NiGeSTe in R3m
functional: PET-OMat-S (machine-learned potential)
lowest optical phonon at the zone centre (negative if imaginary): 69.97 cm⁻¹

Ga$_2$InAsSb$_2$ in I$\bar{4}$m2
functional: DFT-r2SCAN
lowest optical phonon at the zone centre (negative if imaginary): 42.99 cm⁻¹

TaNb4P5 in Amm2
functional: PET-OMat-S (machine-learned potential)
lowest optical phonon at the zone centre (negative if imaginary): 68.79 cm⁻¹

CuPt-ordered In$_2$PAs in R3m, +1% axial strain along [0001] at fixed cross-section
functional: GFN1-xTB (tight binding)
lowest optical phonon at the zone centre (negative if imaginary): 31.54 cm⁻¹

AlSc$_2$N$_3$ in Immm, in the Sc$_2$GaN$_3$ lattice
functional: DFT-PBE
lowest optical phonon at the zone centre (negative if imaginary): -106.9 cm⁻¹
mean electronic relative permittivity: 9.156
long-wavelength refractive index (mean over directions): 3.026

RbLiNb2O6 in R3
functional: MACE-MPA-0+D3(BJ) (machine-learned potential)
lowest optical phonon at the zone centre (negative if imaginary): 83.51 cm⁻¹

cubic cesium antimonide, ε_[110] = -1.2%, uniaxial
functional: DFT-PBEsol
lowest optical phonon at the zone centre (negative if imaginary): 39.99 cm⁻¹

TlAgTiMg in F$\bar{4}$3m, in the MgHfAgTl lattice
functional: PET-OMat-S (machine-learned potential)
lowest optical phonon at the zone centre (negative if imaginary): 71.93 cm⁻¹